First-principles data

HfTa3In8 (I4/mmm) / LDA (remark: doubtful: it includes the strain energy of another functional's geometry) / energy of mixing from HfIn2 and TaIn2 in the P4/mmm structure -3.738 meV/atom